compound & theory & remark & adatom binding energy at the foot of the step, relative to the free atom (negative if bound) [eV] \\
\hline
isolated Bi adatom on Cu(111) at an A step (square microfacet) & RPBE & the same calculation in r2SCAN+rVV10 missed its lab check on metal adatoms & -3.073 \\
Ni adatom at a close-packed Ir(100) step & RPBE & the same calculation in r2SCAN+rVV10 missed its lab check on metal adatoms; functionals disagree on its spin & -4.461 \\